First-principles data

compound, space group, theory, shear modulus of elasticity [GPa], Young's modulus [GPa], lateral contraction ratio ν, density [g/cc], incompressibility K [GPa], universal anisotropy factor A_U
Al2Ag3Ca, "Cmmm, no. 65", DFT (r2SCAN), 41.4, 106, 0.28, 5.92, 79.1, 0.19